When ZrRuSi2 (P4/mmm) is calculated with DFT (LDA), the near-Fermi-level density of states (DOS, window half-width ≈ 0.2 eV) is 0.546 states/eV per atom and the ⟨vF⟩ is 5.007 10⁵ m/s. When Au2PbS3 (Cc) (+0.5% [010] uniaxial strain) is calculated with optB86b-vdW, the electron effective mass m* is 0.35 m₀. We ran LDA (VWN) on Zn6WO8 (Fm-3m) (pressurized to 6 GPa) and found that its calculated band gap Eg is 0.00 eV. When MgCuNF (P3m1) is calculated with DFT-PBEsol, the heat of formation is -0.69 eV atom⁻¹. We ran PBE+U on Cu2Cr3GaO8 (R-3m) and found that its heat of formation is -1.90 eV atom⁻¹. When W2MoS9 (Cmmm) (pressurized to 4.5 GPa) is calculated with DFT-PBE, the near-Fermi-level density of states (DOS, window half-width ≈ 0.4 eV) is 0.627 states/eV per atom. When Sn3MoSe8 (Pmm2) is calculated with vdW-DF-cx (remark: doubtful), the near-Fermi-level density of states (DOS, window half-width ≈ 0.4 eV) is 0.401 states/eV per atom. When AuGaSSe (Cm) is calculated with r2SCAN+D3(BJ) (remark: doubtful), the near-Fermi-level density of states (DOS, window half-width ≈ 0.2 eV) is 0.162 states/eV per atom. When KLuHf2O6 (Pmm2) is calculated with DFT-PBEsol, the lattice constant a is 4.003 Å, the unit cell dimension b is 8.141 Å, the c lattice constant is 4.150 Å, the volumetric mass density is 8.190 g cm⁻³ and the average distance from each atom to its closest neighbor is 2.108 Å. When LuSi2NbO8 (I-4m2) is calculated with DFT-PBEsol, the shear modulus (VRH average) is 103.1 GPa, the E_Hill is 267.4 GPa, the elastic tensor component C11 is 410.1 GPa, the elastic tensor component C12 is 67.11 GPa and the elastic tensor component C13 is 139.9 GPa. We ran rev-vdW-DF2 on Na2ClI (Amm2) and found that its cell volume per atom is 29.7 Å^3/atom. When TiNbMo2 (C2/m) (sheared by +1.5% between the [001] and [010] axes) is calculated with DFT-PBE, the near-Fermi-level density of states (DOS, window half-width ≈ 0.2 eV) is 1.130 states/eV per atom, the ⟨vF⟩ is 4.473 10⁵ m/s, the strain-induced change in total energy is 0.798 meV/atom and the shear stress is 1.033 GPa.